Computed values

Formula, Method, Remark, Result
the reaction CH3C(O)NCH2* → CH3C(O)NCH* + H* on Ru(0001), harmonic transition-state theory on RPBE//rev-vdW-DF2, -, "log₁₀ of the forward rate constant kf (s⁻¹) at 200 °C 8.6; log₁₀ of the forward rate constant kf (s⁻¹) at 300 °C 9.4; log₁₀ of the forward rate constant kf (s⁻¹) at 400 °C 10.0; log10 of the reverse rate coefficient in s⁻¹ per surface site at 300 °C, for unit coverages of the reacting species 8.6; log10 of the reactive sticking coefficient at 300 °C 0.0"
the reaction Mo(CH3NCH2)(N(CH3)2)3* → Mo(N(CH3)2)3* + CH3NCH2* on Mo(321), harmonic transition-state theory on rev-vdW-DF2, this method missed its lab check on barriers, "log₁₀ of the forward rate constant kf (s⁻¹) at 200 °C 9.8; log₁₀ of the forward rate constant kf (s⁻¹) at 300 °C 10.2; log₁₀ of the forward rate constant kf (s⁻¹) at 400 °C 10.4; log10 of the reverse rate coefficient in s⁻¹ per surface site at 300 °C, for unit coverages of the reacting species -5.9"